First-principles data

Formula & Symmetry & Case & Theory & Remark & Result \\
\hline
Hf(OiPr)4 adsorbed on Si0.5Ge0.5(100)-(2×1), with one H on each dimer atom & - & coverage 0.41 per nm², reacted: its Hf on 1 Ge, 1 of its O on 1 Si, inserted into a surface bond, and in the surface 1 Ge-Si bond opened & rev-vdW-DF2//r²SCAN+rVV10 & not checked against measurements; one random arrangement of the alloy; counts from the monomer, though the vapour can be largely dimers; other products may be lower & reactive adsorption energy from the gas (negative if exothermic) -0.74 eV \\
hydrogenated amorphous silicon, with 10% H (modelled as H12Si108) & - & reaction Si-Si + H2S → Si-SH + H-Si of one molecule with one Si-Si bond, at one 2.29 Å bond picked as typical, with the attacked Si bonded to 1 H and 3 Si, and the leaving Si to 4 Si at angles of 103°, 113° and 123° to the bond & r²SCAN+rVV10 & this method missed its lab check on reaction energies; a learned potential made the glass; other bonds change too; some cells of the glass have a lower form; the attacked bond doesn't fully break & reaction energy relative to the gas-phase molecule and the pristine glass (negative = exothermic) 1.32 eV \\
rock-salt MgO & - & Pt substitutional on Mg (Pt(Mg)), charge -1, spin 1/2, about D4h symmetry, nucleus: O with 5 Mg at 1.89 to 2.08 Å, 2.45 Å from the atom with the most spin, mean of 2 alike & r²SCAN on HSE06 geometries & - & CQ(¹⁷O) 1.02 MHz; site spin magnetisation (Voronoi-cell integration) -0.020 electrons \\
4H-SiC & P63mc, No. 186 & Mg-P pair (Mg(Si)–P(Si)), 4H polytype, charge +1, C1 symmetry, atom: the defect's P, with 4 C as neighbours & r²SCAN & - & largest principal self-force constant with all other atoms frozen 35.8 eV/Å²; intermediate principal value of the onsite force-constant tensor Φii (all other atoms clamped) 29.5 eV/Å²; lowest eigenvalue of the single-atom Hessian (all other atoms frozen) 28.8 eV/Å² \\
cubic Y2O3 & - & Al-Si pair (Al(Y)–Si(Y)), Q = -1 e, one Y site with CN = 6, d(Y–O) = 2.28 Å, the other with CN = 6, d(Y–O) = 2.25–2.33 Å & r²SCAN & - & atoms-in-molecules (AIM) charge of one oxygen atom 1.6 Å from the defect's center -1.57 e; atoms-in-molecules (AIM) charge of one oxygen atom 1.8 Å from the defect's center -1.56 e; atoms-in-molecules (AIM) charge of one oxygen atom 2.5 Å from the defect's center -1.57 e; atoms-in-molecules (AIM) charge of one yttrium atom 2.7 Å from the defect's center 2.20 e; atoms-in-molecules (AIM) charge of one oxygen atom 2.8 Å from the defect's center -1.58 e; atoms-in-molecules (AIM) charge of one oxygen atom 2.9 Å from the defect's center -1.57 e \\
Ir & Fm-3m, No. 225 & cleavage along a (100) plane decorated with H interstitials, H areal density 13.54 nm⁻², i.e. 1 per 2D primitive cell, uncharged cell, interlayer spacing 1.92 Å at the cut & PBEsol on rescaled r²SCAN geometries & - & change in relaxed ideal work of fracture per H atom (energy at the new surface minus that in the bulk, negative if embrittling) -1.86 eV; relative change in relaxed work of separation with respect to the pure crystal -60.9 % \\
Nb2N & P-31m, No. 162 & Cd substitutional on N (Cd(N)), most stable of the symmetry-inequivalent sites & r²SCAN & - & partial charge on cadmium from Bader analysis -1.08 e; atomic magnetic moment of cadmium 0 μB; defect relaxation volume 23.4 Å³; nearest Cd–Nb separation 2.54 Å; nearest Cd–N separation 3.17 Å \\
free monolayer of h-BN & - & one impact of a neutral 25 eV Ar atom, incident along the normal, aimed at a point 0.1 Å from the middle of the widest gap between the top atoms, on a line that passes 1.35 Å from N at the top and 1.38 Å from B at the top, slab at 0 K, at the moment of the greatest force on the projectile & RPBE on r²SCAN geometries & not checked against measurements; one trajectory, not a mean & system potential energy measured from that of the unperturbed target and the free projectile 13.32 eV \\
monoclinic Ga2O3 & - & Be substitutional on Ga (Be(Ga)), 4-fold O-coordinated Ga site, mean distance 1.84 Å, total magnetic moment 2 μB for q = +1 and 1 μB for q = 0 & r²SCAN & the same atoms are lower as another defect; one charge would lose its carrier to a band; the host also self-traps holes; from an extrapolated curve; such barriers missed their lab check, and real ones can be far lower & classical activation energy for hole capture at charge 0, from the CC diagram 0.20 eV; Marcus activation energy for hole capture by the defect in charge state 0 0.21 eV \\
amorphous HfO2 with 6.7 F per nm² & - & surface Hf atom (bonded to 3 O and 3 F, and to Cl of the adsorbate; 2.7 Å below the adsorbate-free surface's top heavy atom) beside intact adsorbed AlCl3, coverage 0.84 per nm² & PBEsol ΔSCF on r²SCAN+rVV10 geometries & its lab check passed, but had no case like this; one small patch, and a learned potential made the glass; the surface is metastable, as it has a lower form; its calibration, in a metal, may not carry over; less sure for a transition metal in a compound & Hf 4f7/2 BE (vs. E_vac of the adsorbate-free surface, one-point calibration to experiment) 22.28 eV \\
MgF2(110) & - & ligand transfer F* + SiCl4 → Cl* + SiFCl3, which hands Cl to a top Mg atom (originally bonded to 5 F), 1.58 nm² cell & r²SCAN+rVV10 & - & change in zero-point energy from the adsorbed state to the transition state -0.02 eV; ZPE correction to the transition-state energy (vs. separated reactants) -0.02 eV; ZPVE correction to the adsorption energy before reaction 0 eV \\
wurtzite Al0.67Sc0.33N(0001) thin-film capacitor with its top and bottom Mo(110) electrodes shorted together & - & 8 cation planes thick, ordered alloy with zigzag chains of the rarer cation, bcc Mo strained to fit the film, abrupt single-domain model, with 1/3 N added for each outermost cation at its top interface, polarized away from the top interface, planes counted from the interface that the polarization points away from & r²SCAN+rVV10 & not checked against measurements; an electrode reconstructed & N(EF) in cation plane 7 0.010 per eV per cation; N(EF) in cation plane 8 0.050 per eV per cation \\
ZnGaInO4 & P2/m, No. 10 & Mg-vacancy pair (Mg(Zn)–Vac(In)), ordered cation arrangement, at the In site with 6 O nearest neighbours, mean distance 2.19 Å, net magnetization 2 μB in charge state -1 and 1 μB in charge state -2 & r²SCAN & the same atoms are lower as another defect; such energies were too low in their lab check & vertical emission energy for radiative capture of an electron by the defect in charge state -1 0.83 eV; vertical photoionisation energy for hole release from charge state -1 0.96 eV \\
antipolar orthorhombic (Pbca) Hf0.75Zr0.25O2 with La on 6.25% of the cation sites and compensating vacancies on 1.56% of the O sites & - & stress-free, one quasi-random Hf23Zr7La2O63 cell & r²SCAN+rVV10 & - & mean net Bader charge of La 2.14 e; mean net Bader charge of Hf 2.73 e; mean net Bader charge of Zr 2.68 e; mean net Bader charge of O -1.36 e \\
adsorbate-free Mo (110) facet & - & Co atom (in C11H10Co2O5; bonded to 4 C and Co, and to Mo of the surface) of the adsorbed product of the step CCTBA → CO* + C11H10Co2O5* (CCTBA dissociates at its Co-C bond), surface coverage 0.89 nm⁻² & RPBE ΔSCF on r²SCAN+rVV10 geometries & not checked against measurements; the product may have lower forms; less sure for a transition metal in a compound & core-level Co 2p3/2 binding-energy shift (relative to Co bonded to 5 C and Co in gaseous CCTBA, after adding the adsorbate-free surface's work function) -3.01 eV \\
the reaction SiH3OCH(CH3)2* → SiH2OCH(CH3)2* + H* on Si/Ti-terminated C54-TiSi2(131) (axes a < b < c) & - & - & RPBE//rev-vdW-DF2 & the top lies below the separated reactants or products & forward barrier Ea,fwd, referenced to the adsorbed reactant -0.01 eV; transition-state energy referenced to the vapor-phase reactant -0.72 eV \\
α-quartz SiO2 & - & Ga-P pair (Ga(Si)–P(Si)), charge +1, spin 1/2, about C1 symmetry, nucleus: Ga with 4 O at 1.75 to 1.92 Å, part of the defect, 1.92 Å from the atom with the most spin & HSE & HSE06, which gave the structure, may spread the hole too far; the isotropic part lacks core polarization & smallest-magnitude principal value of the ⁶⁹Ga hyperfine tensor -79.3 MHz; gallium-69 hyperfine parameter along the principal axis of second-strongest coupling -82.3 MHz; largest-magnitude principal value of the ⁶⁹Ga hyperfine tensor -85.0 MHz \\
amorphous Ga-Zn oxide (Ga:Zn = 5:1) & - & Ga atom (bonded to 5 O; 3.31 Å from the defect) at an O vacancy holding one H (charge +1; as H on metal; the missing O was bonded to 3 Ga; nearest metals Ga at 1.7 Å, Ga at 2.3 Å, Ga at 2.5 Å, Ga at 2.9 Å and Ga at 3.3 Å) & LAK on r²SCAN geometries & such values missed their lab check; a learned potential made the glass & ⁷¹Ga QCC (C_Q) 14.6 MHz \\
an O vacancy near the interface of amorphous Al2O3 on ZnO(11-20) & - & 3.8 Å into the ZnO from interface 1, at a site bonded to 4 Zn & r²SCAN & one site in one model; a metastable level in HSE06; the same calculation in HSE06 missed its lab check & Et − Ev (+2/+1), ZnO 1.08 eV; Et − Ev (+1/0), ZnO 0.39 eV \\
wurtzite GaN & P63mc, No. 186 & F-H pair (F(i)–H(i)), net magnetization 0 μB (q = +2), 1 μB (q = +1) & r²SCAN & the same atoms are lower as another defect; it has rearranged away from the named sites; one vibration describes it poorly; such barriers missed their lab check, and real ones can be far lower & classical activation energy for hole capture at charge +1, from the CC diagram 0.88 eV \\
ligand-exchange pathway from ReCl5 + Zn(C2H5)2 to Re(C2H5)Cl4 + Zn(C2H5)Cl in the gas phase & - & - & ωB97X-D3(BJ) & - & first reactant's reacting Re–Cl bond length 2.29 Å; Mayer bond index for the Re-Cl bond that reacts in the first reactant 1.04; Hirshfeld stockholder charge of the first reactant's rhenium atom 0.46 e; R_Zn–C (reacting bond in reactant 2) 1.96 Å; second-reactant Mayer bond order for the Zn–C bond that undergoes reaction 0.97; q_Hirshfeld(Zn) in reactant 2 0.48 e \\
Si at the Σ5 (001) twist grain boundary in bcc W & - & 1.0 solute atoms per nm² & RPBE & the same calculation in r2SCAN missed its lab check & segregation energy at the most favorable segregation site, referenced to the lowest-energy bulk W site (negative means segregation is favorable) -1.46 eV \\
Mg-substituted m-phase Hf0.5Zr0.5O2 (P21/c) with a Mg cation fraction of 6.25% and a compensating O-vacancy fraction of 3.12% & - & epitaxially strained to the (001) plane of the polar phase at +2% biaxial strain, in its own lowest-energy orientation, single Hf15Zr15Mg2O62 SQS & r²SCAN+rVV10 & not checked against measurements & energy relative to the polar orthorhombic Pca2_1 film -72.7 meV per formula unit \\
bare (100) facet of HfN & - & surface unit cell of 0.81 nm² & r²SCAN+rVV10 & - & φ 2.45 eV \\